First-principles data

Q: What does DFT-r2SCAN give for NaBeP (P63/mmc)?
A: The ion-clamped dielectric constant is 6.55.

Task: estimate the DFT-r2SCAN result for TaSF3 (Immm).
Answer: ion-clamped dielectric constant 8.43

Task: estimate the DFT-r2SCAN result for BaSb2Se2S2 (P-1).
Answer: ion-clamped dielectric constant 7.96, lowest zone-centre optical mode frequency 22 cm^-1 and maximum zone-center phonon frequency with LO-TO splitting 388 cm^-1

Q: What does DFT-r2SCAN give for RbCu2VS4 (Ama2)?
A: The ion-clamped dielectric constant is 5.66.

Q: What does DFT-r2SCAN give for CdBeSiO4 (I-4)?
A: The ion-clamped dielectric constant is 3.08, the lowest zone-centre optical mode frequency is 115 cm^-1 and the maximum zone-center phonon frequency with LO-TO splitting is 1055 cm^-1.

Q: What does DFT-r2SCAN give for Cs2LiAlF6 (P-3m1)?
A: The ion-clamped dielectric constant is 2.15.

Q: What does DFT-HSE06 give for Sr4CaO(O2)4 (I4/mmm)?
A: The ion-clamped dielectric constant is 3.05, the lowest zone-centre optical mode frequency is 53 cm^-1 and the maximum zone-center phonon frequency with LO-TO splitting is 1024 cm^-1.

Q: What does DFT-r2SCAN give for alpha-hafnium nitride bromide?
A: The ion-clamped dielectric constant is 4.92.